DFT results

PET-OMat-S (machine-learned potential) run on Nb6Zn2MgIn3 (I4mm) finished: ΔH_f = 0.01 eV atom⁻¹
PBEsol run on ReSrBa2O6 (C2/m, #12) finished: calculated E_g = 0.00 eV